DFT results

formula; space group; case; method; remark; result
orthorhombic Ti3Ir2ZnGaAl2; Amm2; -; DFT-LDA; -; density of states within about 0.2 eV of the Fermi level 0.779 states/eV per atom
In3Al2N2As3; R3m; -; DFT-LDA; -; density of states within about 0.2 eV of the Fermi level 0.148 states/eV per atom
Ta4ZnAlN2; P-6m2; on the lattice of V4ZnAlN2; r²SCAN+D3(BJ)-ATM+SOC; -; density of states within about 0.2 eV of the Fermi level 0.375 states/eV per atom
orthorhombic Ta2V3; Fmmm; at 12 GPa; rev-vdW-DF2; -; density of states within about 0.2 eV of the Fermi level 1.292 states/eV per atom
tetragonal NiCu4; I4/m; -; HSE03; -; density of states within about 0.2 eV of the Fermi level 0.309 states/eV per atom
cubic TiNb; Fd-3m; -; DFT (PBEsol); -; "density of states within about 0.2 eV of the Fermi level 1.942 states/eV per atom; mean Fermi velocity 3.364 10⁵ m/s"
SrZn2GaSi; I4mm; +0.8% uniaxial strain along [100]; HSE12s; -; "density of states within about 0.2 eV of the Fermi level 0.208 states/eV per atom; energy relative to the unstrained cell 0.469 meV/atom; uniaxial stress, positive in tension 0.908 GPa"
tetragonal NbNi2Al; P4/mmm; -; DFT (r2SCAN); -; "density of states within about 0.2 eV of the Fermi level 0.674 states/eV per atom; mean Fermi velocity 4.304 10⁵ m/s; Drude plasma energy (mean over directions) 6.143 eV; Drude plasma energy (in the basal plane) 6.655 eV; resistivity times mean free path, ρλ (mean over directions) 7.519 10⁻¹⁶ Ω m²; resistivity times mean free path, ρλ (in the basal plane) 6.295 10⁻¹⁶ Ω m²"
rhombohedral Nb2W3Al; R-3m; with the lattice vectors of Nb2V3Al; vdW-DF3-opt2; -; density of states within about 0.2 eV of the Fermi level 0.466 states/eV per atom
tetragonal Os6AlSi; P4/mmm; -; MS-PBEl; -; density of states within about 0.2 eV of the Fermi level 1.406 states/eV per atom
orthorhombic Zr4AgCu; Cmmm; -; DFT (PBEsol); -; "density of states within about 0.2 eV of the Fermi level 0.661 states/eV per atom; shear modulus (Hill average) 42.92 GPa; Young's modulus (Hill average) 114.6 GPa; Drude plasma energy (mean over directions) 4.011 eV; resistivity times mean free path, ρλ (mean over directions) 14.64 10⁻¹⁶ Ω m²; Poisson's ratio (Hill average) 0.335"
hexagonal TiAu5; P-62m; -; DFT (PBEsol); doubtful: the average over energy may be far from the value at the Fermi level itself, and can even change the other way; density of states within about 0.2 eV of the Fermi level 0.638 states/eV per atom
orthorhombic TaAu3; Pmmn; -; hybrid DFT (HSE06); -; density of states within about 0.2 eV of the Fermi level 0.242 states/eV per atom
AgTaWMo; Cmm2; -; DFT (PBEsol); -; "density of states within about 0.2 eV of the Fermi level 0.777 states/eV per atom; mean Fermi velocity 4.594 10⁵ m/s; shear modulus (Hill average) 53.54 GPa; Young's modulus (Hill average) 148.7 GPa; Drude plasma energy (mean over directions) 6.068 eV; resistivity times mean free path, ρλ (mean over directions) 7.911 10⁻¹⁶ Ω m²"
cubic HfRh2Zn; Fm-3m; with the lattice vectors of HfAu2Zn; MS0; -; "density of states within about 0.2 eV of the Fermi level 0.204 states/eV per atom; mean Fermi velocity 4.327 10⁵ m/s"
TiPd2Cu; I4/mmm; -; DFT (r2SCAN); -; "density of states within about 0.2 eV of the Fermi level 0.463 states/eV per atom; mean Fermi velocity 4.246 10⁵ m/s; Drude plasma energy (mean over directions) 4.270 eV; Drude plasma energy (in the basal plane) 3.802 eV; resistivity times mean free path, ρλ (mean over directions) 13.18 10⁻¹⁶ Ω m²; resistivity times mean free path, ρλ (in the basal plane) 17.00 10⁻¹⁶ Ω m²"
monoclinic ScMo5; C2/m; (001) biaxial strain, ε = -1.5%; HSEsol; -; "density of states within about 0.2 eV of the Fermi level 0.534 states/eV per atom; energy relative to the unstrained cell 9.813 meV/atom; mean in-plane stress, positive in tension -6.917 GPa"
tetragonal Sc2MgSi2; P4/mbm; -; DFT-LDA; doubtful; density of states within about 0.2 eV of the Fermi level 0.383 states/eV per atom
rhombohedral Ba2CuZn; R3m; at 3 GPa; MS-PBEl; -; "density of states within about 0.2 eV of the Fermi level 0.836 states/eV per atom; mean Fermi velocity 3.869 10⁵ m/s"
hexagonal HfTiPd4Al2; P-6m2; -; DFT (r2SCAN); -; density of states within about 0.2 eV of the Fermi level 0.625 states/eV per atom
HfAu2; P6/mmm; on the lattice of HfCu2; N12; -; "density of states within about 0.2 eV of the Fermi level 0.432 states/eV per atom; mean Fermi velocity 6.321 10⁵ m/s"
rhombohedral Sr2FeCuO6; R-3; -; MVS; -; "density of states within about 0.2 eV of the Fermi level 0.459 states/eV per atom; spin polarisation near the Fermi level -49.42 %; largest spin moment on one atom 2.915 μB"
tetragonal Ti4NiCu; P4/mmm; -; DFT (r2SCAN); -; density of states within about 0.2 eV of the Fermi level 0.633 states/eV per atom
CaC2-type yttrium dicarbide; -; (001) biaxial strain, ε = +2%; rev-vdW-DF2; -; "density of states within about 0.2 eV of the Fermi level 0.261 states/eV per atom; mean Fermi velocity 9.216 10⁵ m/s; energy relative to the unstrained cell 8.560 meV/atom; mean in-plane stress, positive in tension 4.747 GPa"